| Crystal | System | Theory | Remark | Result |
|---|---|---|---|---|
| one H2O molecule on unsupported graphene containing a single-hexagon pore of six vacant sites | chemisorbed in dissociated form | rev-vdW-DF2 on r²SCAN+rVV10 geometries | one such state, which may not be the lowest | largest antiparallel atomic moment, magnitude in the PAW sphere 0.52 Bohr magnetons; max. local moment magnitude (PAW sphere) 0.52 Bohr magnetons |
| substitutional fluorine impurity (F_O) in an amorphous oxide of Ga and Zn in the atomic ratio 1:1 | in place of an O atom that was bonded to Ga at 1.83 and 1.84 Å and Zn at 1.98 Å, Fermi level at the bottom of the conduction band, with 1/2 F2 and 1/2 O2 as references | DD-PBE0 | a learned potential made the glass; not checked against measurements; one site in one model; includes a lasting rearrangement of the glass | defect formation energy, q = +1 0.99 eV |